transition-state theory on optB88-vdW//r2SCAN+rVV10 predicts that (cyclopentadienyl)tris(dimethylamido)hafnium adsorbed on a full inhibitor layer of CF3COOH (bound by CF3COOH + OH* → C2O2F3* + H2O; 3.4 per nm²), less one molecule per cell, on amorphous SiO2 surface with an OH density of 4.1 nm⁻² (1.45 nm² supercell, gas pressure 10 Pa) (remark: not checked against measurements; one patch of a glass that a learned potential made; the slab has a lower form; with estimated vibrations) has a log10 of the equilibrium fractional coverage by the intact molecule, ignoring reactions (250 °C) of -5.5.
transition-state theory on optB88-vdW//r2SCAN+rVV10 predicts that bis(ethylcyclopentadienyl)ruthenium adsorbed on a full inhibitor layer of 1,3-diisopropylimidazol-2-ylidene (bound by IiPr → C9H15N2* + ½ H2; 1.7 per nm²) on bare TiN(100) (1.78 nm² cell, gas at 10 Pa) (remark: not checked against measurements; with estimated vibrations) has a log10 of the equilibrium fractional coverage by the intact molecule, ignoring reactions (250 °C) of -4.0.
transition-state theory on r2SCAN+rVV10 predicts that tetrakis(dimethylamido)hafnium adsorbed on a full inhibitor layer of imidazole (bound by imidazole + OH* → C3H3N2* + H2O; 3.3 per nm²), less one molecule per cell, on amorphous HfO2 surface with an OH density of 6.7 nm⁻² (1.19 nm² supercell, gas pressure 10 Pa) (remark: not checked against measurements; a better pose may have been missed; one patch of a glass that a learned potential made; with estimated vibrations) has a log10 of the equilibrium fractional coverage by the intact molecule, ignoring reactions (250 °C) of -3.9.
transition-state theory on HSE06-D3(BJ)//r2SCAN+rVV10 predicts that bis(cyclopentadienyl)ruthenium adsorbed on Si(100)-(2×1), with one NH2 and one H on each dimer, and every NH2 on the same side of the row (1.18 nm² cell, gas at 10 Pa) (remark: not checked against measurements) has a log10 of the equilibrium fractional coverage by the intact molecule, ignoring reactions (250 °C) of -6.5.
transition-state theory on ωB97M-V//r2SCAN+rVV10 gives (cyclopentadienyl)tris(dimethylamido)hafnium adsorbed on a full inhibitor layer of octylphosphonic acid (bound by OctPO3H2 + NH2* → PC8H18O3* + NH3; 4.3 per nm²) on amorphous Si3N4 with 4.3 NH2 and 4.3 NH per 100 Å² of surface (1.16 nm² supercell, gas pressure 10 Pa) (remark: not checked against measurements; one patch of a glass that a learned potential made; the slab has a lower form; with estimated vibrations) a log10 of the equilibrium fractional coverage by the intact molecule, ignoring reactions (250 °C) of -9.3.
transition-state theory on rev-vdW-DF2//r2SCAN+rVV10 predicts that tricarbonyl(trimethylenemethane)ruthenium adsorbed on a full inhibitor layer of imidazole (bound by imidazole → C3H3N2* + ½ H2; 4.4 per nm²) on bare (0001) face of ruthenium (1.57 nm² supercell, gas pressure 10 Pa) (remark: not checked against measurements; with estimated vibrations) has a log10 of the equilibrium fractional coverage by the intact molecule, ignoring reactions (250 °C) of -8.9.
transition-state theory on ωB97M-V//r2SCAN+rVV10 predicts that MoO2Cl2 adsorbed on a full inhibitor layer of pinacolborane (bound by HBpin + H* → BC6H12O2* + H2; 2.7 per nm²) on amorphous Al2O3 surface with an OH density of 7.2 nm⁻² (1.11 nm² supercell, gas pressure 10 Pa) (remark: not checked against measurements; one patch of a glass that a learned potential made; the slab has a lower form; with estimated vibrations) has a log10 of the equilibrium fractional coverage by the intact molecule, ignoring reactions (400 °C) of -8.4.
transition-state theory on r2SCAN+rVV10 predicts that tetrakis(dimethylamido)hafnium adsorbed on pristine NiSi(010) in the Pnma setting, where b is the smallest lattice parameter (1.13 nm² supercell, gas pressure 10 Pa) (remark: not checked against measurements; crowded by its periodic images; the slab has a lower form) has a log10 of the equilibrium fractional coverage by the intact molecule, ignoring reactions (250 °C) of 0.0.
transition-state theory on r2SCAN+rVV10 gives tris(acetylacetonato)ruthenium adsorbed on bare (111) face of platinum (1.67 nm² supercell, gas pressure 10 Pa) (remark: its electronic state is in doubt; the adsorbed molecule has a nearly broken bond) a log10 of the equilibrium fractional coverage by the intact molecule, ignoring reactions (250 °C) of 0.0.
transition-state theory on r2SCAN+rVV10 predicts that MoO2Cl2 adsorbed on a full inhibitor layer of aniline (bound by aniline → C6H6N* + ½ H2; 3.7 per nm²) on bare (110) face of copper (1.08 nm² supercell, gas pressure 10 Pa) (remark: not checked against measurements; it binds more strongly between the inhibitors; rates may be too high at low temperature; with estimated vibrations) has a log10 of the equilibrium fractional coverage by the intact molecule, ignoring reactions (400 °C) of -7.6.
transition-state theory on rev-vdW-DF2//r2SCAN+rVV10 predicts that tetrakis(dimethylamido)hafnium adsorbed on a full inhibitor layer of bis(dimethylamino)dimethylsilane (bound by SiMe2(NMe2)2 + H* → SiC4H12N* + C2H7N; 1.9 per nm²), less one molecule per cell, on disordered RuO2 layer on Ru(0001), with 3.8 OH per nm² (a model of ruthenium's native oxide) (1.57 nm² cell, gas at 10 Pa) (remark: not checked against measurements; its electronic state is in doubt; one patch of a glass that a learned potential made; with estimated vibrations) has a log10 of the equilibrium fractional coverage by the intact molecule, ignoring reactions (250 °C) of -3.1.
transition-state theory on optB88-vdW//r2SCAN+rVV10 gives MoO2Cl2 adsorbed on a full inhibitor layer of (dimethylamino)trimethylsilane (bound by SiMe3(NMe2) → SiC5H14N* + ½ H2; 2.0 per nm²) on clean β-Mo2N-type tetragonal W2N(001) (1.46 nm² supercell, gas pressure 10 Pa) (remark: not checked against measurements; its electronic state is in doubt; the slab has a lower form; with estimated vibrations) a log10 of the equilibrium fractional coverage by the intact molecule, ignoring reactions (400 °C) of 0.0.
transition-state theory on optB88-vdW//r2SCAN+rVV10 gives tris(tert-butoxy)(hydroxy)silane adsorbed on a full inhibitor layer of butanethiol (bound by BuSH → C4H9S* + ½ H2; 6.1 per nm²) on bare (110) face of tungsten (1.48 nm² supercell, gas pressure 10 Pa) (remark: not checked against measurements; with estimated vibrations) a log10 of the equilibrium fractional coverage by the intact molecule, ignoring reactions (250 °C) of -8.2.
transition-state theory on r2SCAN+rVV10 predicts that bis(ethylcyclopentadienyl)ruthenium adsorbed on a full inhibitor layer of butanethiol (bound by BuSH + OH* → C4H9S* + H2O; 5.5 per nm²), less one molecule per cell, on hydroxylated wz-ZnO(0001) slab with a bridging OH surface density of 5.6 nm⁻² (1.44 nm² supercell, gas pressure 10 Pa) (remark: not checked against measurements; the polar slab has an unscreened field; with estimated vibrations) has a log10 of the equilibrium fractional coverage by the intact molecule, ignoring reactions (250 °C) of -9.5.
transition-state theory on HSE06-D3(BJ)//r2SCAN+rVV10 gives MoCl5 adsorbed on hydrogen-terminated 4H-SiC(0001) surface with one H bonded to each topmost Si (0.98 nm² supercell, gas pressure 10 Pa) (remark: not checked against measurements; on the hexagonally stacked one of this polytype's two terraces) a log10 of the equilibrium fractional coverage by the intact molecule, ignoring reactions (250 °C) of -8.0.
transition-state theory on optB88-vdW//r2SCAN+rVV10 gives tetrakis(dimethylamido)hafnium adsorbed on a full inhibitor layer of butanethiol (bound by BuSH + OH* → C4H9S* + H2O; 5.8 per nm²) on (0001)-oriented hexagonal La2O3 with a hydroxyl-terminated surface carrying 10.0 OH sites per nm² (1.20 nm² supercell, gas pressure 10 Pa) (remark: not checked against measurements; the slab has a lower form; the surface has many forms, and lower ones may exist; with estimated vibrations) a log10 of the equilibrium fractional coverage by the intact molecule, ignoring reactions (250 °C) of -7.8.